| Compound | Space group | System | Functional | Result |
|---|---|---|---|---|
| orthorhombic Co7Ge | Cmcm, orthorhombic | - | r²SCAN | ΔE_f 0.04 eV atom⁻¹ |
| monoclinic Sc2V3Sb4 | P21/m, monoclinic | - | r2SCAN+rVV10 | mass density 6.28 g cm⁻³; decomposition energy ΔE_d (compound minus competing phases) 56 meV/atom; crystal binding energy relative to isolated atoms 4.43 eV atom⁻¹; DOS at E_F 0.16 per eV per atom |
| SnSF2 | P-1 | - | r2SCAN+rVV10 | magnetic moment per atom 0.00 Bohr magnetons per atom |
| InTa3N6 | Ibca | - | r²SCAN | computed bandgap 1.76 eV |
| orthorhombic MgSc2O4 | Pnma, orthorhombic | - | HSE06 | computed lowest direct bandgap 5.59 eV |
| Cs4BiCu6SbF22 | P1 | - | r2SCAN+U | ΔE_f -2.33 eV atom⁻¹ |
| orthorhombic LaMnFeCrN4 | Pmm2, orthorhombic | - | r²SCAN | ΔE_f -0.75 eV atom⁻¹ |
| tetragonal Cu2MoO6 | P42/mnm, tetragonal | - | r²SCAN | maximum magnetic moment on an individual atom 0.93 μ_B; net magnetization 0.00 T; ferromagnetic stabilization energy relative to the lowest competing magnetic order -107 meV per magnetic atom |
| orthorhombic CrHf4N3 | Pbcm, orthorhombic | - | r²SCAN | ΔE_f -1.36 eV atom⁻¹ |
| La3MoS6 | P2/m | - | r2SCAN+rVV10 | magnetic moment per atom 0.00 Bohr magnetons per atom |
| hexagonal HfW4C5(20-21) slab | P63/mmc, hexagonal | - | r²SCAN | surface energy γ 3.38 J/m² |
| orthorhombic InAlSe2S | Pnma, orthorhombic | - | r2SCAN+rVV10 | magnetic moment per atom 0.00 Bohr magnetons per atom |
| trigonal Ni12Al11Si | P3, trigonal | - | r²SCAN | mass density 5.99 g cm⁻³; decomposition energy ΔE_d (compound minus competing phases) 13 meV/atom; crystal binding energy relative to isolated atoms 4.82 eV atom⁻¹; DOS at E_F 0.12 per eV per atom |
| Zr2W3B3 | C2/m | no spin | r²SCAN | mass density 12.06 g cm⁻³; crystal binding energy relative to isolated atoms 7.28 eV atom⁻¹; DOS at E_F 0.304 per eV per atom |
| monoclinic YMg3AsP2 | P21/m, monoclinic | - | r2SCAN+rVV10 | mass density 3.40 g cm⁻³; decomposition energy ΔE_d (compound minus competing phases) 33 meV/atom; crystal binding energy relative to isolated atoms 3.92 eV atom⁻¹; DOS at E_F 0.02 per eV per atom |
| tetragonal Ba2Sb(001) slab | I4/mmm, tetragonal | - | r2SCAN+rVV10 | electron work function 1.64 eV |
| FeInMoO6 | P21 | - | HSE06 | ΔE_f -1.73 eV atom⁻¹ |
| HoCdMnScO6 | P-1 | - | r2SCAN+U | volume per atom 11.2 Å3/atom |
| Y2PdO4 | Pbca | no spin | r²SCAN | ΔE_f -2.92 eV atom⁻¹ |
| Re2Ru3Os2Ir5 | Amm2 | - | r²SCAN | G 225 GPa; tensile modulus 564 GPa |
| Zn3Sb2P4 | P2 | - | r2SCAN+rVV10 | magnetic moment per atom 0.00 Bohr magnetons per atom |
| orthorhombic Na2HgSn(111) slab | Cmcm, orthorhombic | - | r²SCAN | surface energy γ 0.40 J/m² |
| K2SiB6As | R-3m | - | r²SCAN | mass density 2.73 g cm⁻³; crystal binding energy relative to isolated atoms 4.79 eV atom⁻¹ |
| tetragonal ScCoPdIn(001) slab | P4/nmm, tetragonal | - | r2SCAN+rVV10 | surface energy γ 1.83 J/m² |